Simulation summary

Mg7Sn8GeF48 (R-3, no. 148) / HSE06 hybrid DFT / computed band gap: 4.64 eV